According to HSE06, Ag1 Br4 Cd1 Cs1 (P2_1/m, No. 11) has a theoretical Eg of 3.31 eV. At the HSE06 level, Cs1 S2 Sm1 (P6_3/mmc, No. 194) (remark: 4f levels left out) shows a theoretical Eg of 3.06 eV. At the HSE06 level, Bi2 Se6 Tb1 Tl3 (C2/m, No. 12) (remark: 4f levels left out) shows a theoretical Eg of 1.20 eV. According to HSE06, Co1 O24 P6 Sb3 (P1, No. 1) has a theoretical Eg of 3.48 eV. According to HSE06, La2 Mn1 O12 Ra2 W2 (R-3m, No. 166) has a theoretical Eg of 2.56 eV. At the HSE06 level, As1 La5 Te4 (I4/mmm, No. 139) shows a theoretical Eg of 0.00 eV. At the HSE06 level, Cu1 La2 Pm1 S5 (Cmc2_1, No. 36) (remark: 4f levels left out) shows a theoretical Eg of 0.46 eV. According to r2SCAN+rVV10, Ag2 In1 Si1 Te4 (Fmm2, No. 42) has a theoretical Eg of 0.00 eV. According to r2SCAN, Bi2 In9 Zn1 (P4/mmm, No. 123) has a theoretical Eg of 0.00 eV. According to HSE06, Cr1 Cs2 F6 I1 (I4/mmm, No. 139) has a theoretical Eg of 3.01 eV. At the HSE06 level, Gd6 O12 Te1 (R-3, No. 148) shows a theoretical Eg of 4.47 eV. At the r2SCAN+U level, F9 In1 Tl3 V2 (C2/m, No. 12) shows a theoretical Eg of 0.00 eV. According to HSE06, Cl2 Cs2 F4 Pa1 (C2/m, No. 12) has a theoretical Eg of 3.59 eV. At the HSE06 level, Na3PdRh3S8 (R-3m) shows a theoretical Eg of 1.46 eV. According to HSE06, Pt1 Rh2 Te6 (P-31m, No. 162) has a theoretical Eg of 0.00 eV. At the HSE06 level, calcium dialuminate (C2/c, No. 15) shows a theoretical Eg of 6.18 eV.